DFT (r2SCAN) predicts that HfHg (space group P4/nmm) has a logarithmic average phonon frequency ω_log in r2SCAN of 7.9 meV, a clean-limit London penetration depth (r2SCAN) of 55 nm, a ξ_0 (clean limit, r2SCAN) of 84 nm, a r2SCAN superconducting gap anisotropy on the Fermi surface of 46 % and a twice the first moment of the Eliashberg function α²F(ω) in r2SCAN of 95 meV².